[LAK on r2SCAN geometries] amorphous InGaZnO4, In atom (neighbours O at 2.09, 2.10, 2.11, 2.18 and 2.30 Å; nearest metal Ga at 2.99 Å; 5.13 Å from the defect) at an O vacancy (charge +1; the missing O was bonded to 1 In, 2 Ga and 1 Zn; nearest metals Ga at 2.0 Å, In at 2.4 Å, Ga at 2.5 Å, Ga at 2.8 Å and Zn at 2.9 Å) (remark: a learned potential made the glass; it may ionize in a larger cell; this form is never the stable one in HSE06): net s spin on the atom (in its PAW sphere) = 0.005 electrons, net p spin on the atom (in its PAW sphere) = 0.004 electrons, net d spin on the atom (in its PAW sphere) = 0.002 electrons